{"formula": "MgCd2Zn3S6", "sg": "No. 25", "xc": "PBEsol", "static k value": 8.9}
{"formula": "In3AlSe6", "sg": "No. 8", "xc": "r2SCAN+D4", "cell volume per atom [Å³ per atom]": 26.1}